Computed values

Compound & Symmetry & Case & Method & Remark & Result \\
\hline
hafnium silicate & I4$_1$/amd, No. 141 & holes & r2SCAN+SOC & - & highest power factor normalised by the relaxation time at 300 K with a Seebeck coefficient of magnitude no less than 100 microvolts per K 9.1 ×10¹⁰ W/(m K² s) \\
TaSeO5 & P1 & holes & HSE06+SOC & The holes are so heavy that they may hop rather than move in bands, which the calculation assumes & maximum power factor per unit relaxation time (PF/τ) at 300 K 7.3 ×10¹⁰ W/(m K² s); maximum power factor per unit relaxation time (PF/τ) at 600 K 7.8 ×10¹⁰ W/(m K² s); maximum power factor per unit relaxation time (PF/τ) at 900 K 7.4 ×10¹⁰ W/(m K² s) \\
CuYBaS$_3$ & Cmcm, No. 63 & holes & HSE06+SOC & - & highest power factor normalised by the relaxation time at 300 K with a Seebeck coefficient of magnitude no less than 100 microvolts per K 9.0 ×10¹⁰ W/(m K² s) \\
W$_2$Bi$_3$SbO$_{12}$ & P1, No. 1 & electrons & r2SCAN+SOC & - & maximum power factor per unit relaxation time (PF/τ) at 300 K 6.2 ×10¹⁰ W/(m K² s); maximum power factor per unit relaxation time (PF/τ) at 600 K 13 ×10¹⁰ W/(m K² s); maximum power factor per unit relaxation time (PF/τ) at 900 K 21 ×10¹⁰ W/(m K² s) \\
sulvanite NbCu$_3$Te$_4$ & - & holes & HSE06+SOC & - & maximum power factor per unit relaxation time (PF/τ) at 300 K 5.3 ×10¹⁰ W/(m K² s); maximum power factor per unit relaxation time (PF/τ) at 600 K 17 ×10¹⁰ W/(m K² s); maximum power factor per unit relaxation time (PF/τ) at 900 K 31 ×10¹⁰ W/(m K² s) \\
SnIn$_2$MgAs$_4$ & I$\bar{4}$2m, No. 121 & electrons & HSE06+SOC & - & maximum power factor per unit relaxation time (PF/τ) at 300 K 0.96 ×10¹⁰ W/(m K² s); maximum power factor per unit relaxation time (PF/τ) at 600 K 2.6 ×10¹⁰ W/(m K² s); maximum power factor per unit relaxation time (PF/τ) at 900 K 4.8 ×10¹⁰ W/(m K² s) \\
NaBN2H6 & P21/c & electrons & HSE06+SOC & - & maximum power factor per unit relaxation time (PF/τ) at 300 K 9.7 ×10¹⁰ W/(m K² s); maximum power factor per unit relaxation time (PF/τ) at 600 K 22 ×10¹⁰ W/(m K² s); maximum power factor per unit relaxation time (PF/τ) at 900 K 31 ×10¹⁰ W/(m K² s) \\
Sr$_6$N$_2$Te$_3$ & I4/mmm, No. 139 & holes & r2SCAN+SOC & The undoped crystal's own electrons and holes change the coefficient by 10 μV/K or more up to 10¹⁸ per cm³ at 900 K, and the second set's often at heavier doping and lower temperature too. Those values hang on the gap, and on giving electrons and holes the same relaxation time. r2SCAN usually makes a gap too narrow. HSE06 gives these bands a gap of 1.59 eV & maximum power factor per unit relaxation time (PF/τ) at 300 K 14 ×10¹⁰ W/(m K² s); maximum power factor per unit relaxation time (PF/τ) at 600 K 29 ×10¹⁰ W/(m K² s); maximum power factor per unit relaxation time (PF/τ) at 900 K 42 ×10¹⁰ W/(m K² s) \\